Simulation summary

Compound  Symmetry  System  Theory  Remark  Result
Ba2BiNbO6  P4/mmm  -  GGA-PBEsol  -  density of electronic states g(E) within roughly 0.2 eV on either side of the Fermi level 0.120 states/eV per atom
Cd3SiO5  P4/nmm  -  GGA-PBE  -  atomic volume 13.5 Å³/atom
Al5P3As2  R3m  -  GFN1-xTB (tight binding)  -  atomic volume 21.5 Å³/atom
In2Au2O3S3  C2  +1% biaxial strain in the (100) plane  GGA-PBEsol  -  longest O–X distance (X = first-shell neighbor) 2.239 angstrom; lattice strain Δd/d0 of the (100) planes -1.076 %
LuPb2NbO6  P4/mmm  -  revPBE  doubtful: it includes the strain energy of another functional's geometry  ΔEf -2.18 eV per atom
Ca3P2  P-3m1  +2% uniaxial strain along [11-20]  GGA-PBEsol  -  static dielectric constant 17.3
TaVC2  P4/mmm  -  PET-OMat-S (machine-learned potential)  -  ΔEf -0.52 eV per atom
PtNiGeSi  Pmn21  -  GGA-PBEsol  -  ΔEf -0.53 eV per atom
Ge2SiP3  -  sheet  PBE+D3(BJ)  -  electron affinity 3.96 eV
Cu6GaBi  P-6m2  +1% biaxial strain in the (0001) plane, other dimensions held  PET-OMat-S (machine-learned potential)  -  strain energy per atom 1.699 meV/atom; average in-plane stress (σxx + σyy)/2 (tensile > 0) 1.831 GPa
Ba2LaSbO6  R-3  -  GGA-PBEsol  -  ΔEf -2.75 eV per atom
cubic HfO2  Fm-3m  at 8 GPa  GGA-PBE  -  enthalpy difference with respect to the P42/nmc structure 22.35 meV/atom